La2Au4Al3Si (space group P-4m2), Zn substituting for Au (site 1 of 3), 1 in 16
functional: HSE06 hybrid DFT
energy of substitution: 0.57 eV